DFT results

We ran r2SCAN on a (001) slab of La2 Ni5 P5 (I4/mmm, #139) (NSP calculation) and found that its surface energy is 0.70 J/m².
We ran r2SCAN on Dy12 O41 Si11 Ti1 (Cm, #8) (remark: 4f moments left out) and found that its magnetic moment is 0.00 μB per atom.
When a (010) slab of ordered CaCd$_{0.75}$Zn$_{0.25}$Hf$_{2}$O$_{6}$ (Pm, #6) is calculated with r2SCAN, the surface energy is 1.30 J/m².
When La2 O1 Sc2 Sn2 (I4/mmm, #139) is calculated with r2SCAN, the magnetic moment is 0.26 μB per atom.
When As2 B3 P1 (Cmc2$_{1}$, #36) is calculated with r2SCAN, the density is 4.55 g/cm³, the energy above competing phases is 35 meV/atom and the cohesive energy is 4.81 eV/atom.
When In2 K1 Pt2 (I4/mmm, #139) is calculated with r2SCAN+rVV10, the volume is 23.2 Å³ per atom.
We ran r2SCAN on Zr5CN4 (Cmcm) and found that its formation energy is -1.76 eV per atom.
We ran r2SCAN on Be7 C4 N14 Si11 (Pmc2$_{1}$, #26) and found that its electron effective mass is 0.62 electron masses.
We ran r2SCAN on V5B2HSe (I4/mcm) and found that its bulk modulus is 231 GPa.
We ran r2SCAN on SrCa2Ti2O7 (Cmc21) and found that its magnetic moment is 0.00 μB per atom.
When Be1 Mo2 O4 (Pnma, #62) is calculated with r2SCAN+U (remark: the magnetic order is undecided), the magnetic moment is 0.00 μB per atom.
We ran r2SCAN+U on Ba2 Fe1 O5 Y1 (P2$_{1}$/c, #14) and found that its volume is 16.7 Å³ per atom.
We ran an optimally tuned hybrid (PBE-based, with a spin-orbit correction) on As2 Cs1 S3 (Imm2, #44) and found that its calculated excess of the least direct gap over the band gap, by the optimally tuned hybrid is 0.18 eV.
We ran r2SCAN on Co2 Li1 Ni2 (P-3m1, #164) and found that its formation energy is 0.05 eV per atom.
We ran RPBE on a (100) slab of Co2 Sb1 Se1 Te2 (P2$_{1}$/c, #14) (slab: large) and found that its adsorption energy of Cl by RPBE is -0.33 eV.
We ran r2SCAN+rVV10 on B6 Mo1 O12 (R-3, #148) and found that its bulk modulus is 65 GPa.
We ran HSE06+D3 on Cd4 Cl2 F4 H1 I1 O1 (R-3m, #166) and found that its magnetic moment is 0.00 μB per atom.
When Be2 C3 Si2 (I-4m2, #119) is calculated with G0W0 from r2SCAN, the calculated least direct gap by G0W0 with spin-orbit coupling is 2.71 eV and the calculated excess of the least direct gap over the band gap by G0W0 with spin-orbit coupling is 0.90 eV.
When NaCa3RuO6 (R-3c) is calculated with r2SCAN, the volume is 12.4 Å³ per atom.
We ran r2SCAN+U+rVV10 on NaCo2O4 (P21/m) and found that its formation energy is -1.31 eV per atom.
We ran r2SCAN on Ta12HgGa3SnC8 (P3m1) and found that its shear modulus is 122 GPa and its Young's modulus is 309 GPa.
We ran r2SCAN+D4 on As2 Sb1 Si3 (C2/m, #12) and found that its density is 3.93 g/cm³ and its energy above competing phases is 60 meV/atom.
We ran r2SCAN on Zr8C7Sb2 (P-3m1) and found that its volume is 15.7 Å³ per atom.
When Sb4Se3S3 (P21/m) is calculated with r2SCAN+rVV10, the shear modulus is 14 GPa and the Young's modulus is 36 GPa.
We ran r2SCAN+rVV10 on a (110) slab of calcium chloride (Pa-3, #205) and found that its surface energy is 0.45 J/m².
We ran r2SCAN on Cu1 Rb1 Si2 (Fd-3m, #227) and found that its volume is 23.8 Å³ per atom.
We ran HSE06 on Mn3 O16 Sc8 Zn1 (P-4m2, #115) and found that its volume is 12.2 Å³ per atom.
We ran r2SCAN on a (112) slab of Ag1 Hg1 O4 V1 (P2$_{1}$/c, #14) and found that its surface energy is 0.47 J/m².
We ran r2SCAN on Nb1 Os1 Sb1 (F-43m, #216) and found that its density is 11.28 g/cm³, its energy above competing phases is -140 meV/atom and its cohesive energy is 6.09 eV/atom.
We ran HSE06 on Ca2 Mn1 Mo7 Na1 O32 Sr5 (P2, #3) and found that its calculated band gap is 2.29 eV.
When KTi12Sn2Bi4Sb8 (Pmm2) is calculated with r2SCAN+rVV10, the elongation of the equilibrium shape is 1, the flatness of the equilibrium shape is 3.19, the share of the equilibrium shape on its main form of face is 60 %, the mean surface energy of the equilibrium shape is 0.57 J/m², the formation energy of a 5 nm particle is -0.254 eV per atom and the sphericity of the equilibrium shape is 0.73.
We ran r2SCAN on Co1 Pt2 Zn1 (I4/mmm, #139) and found that its density is 15.41 g/cm³, its energy above competing phases is 28 meV/atom, its cohesive energy is 4.75 eV/atom and its states at Fermi level is 0.39 per eV per atom.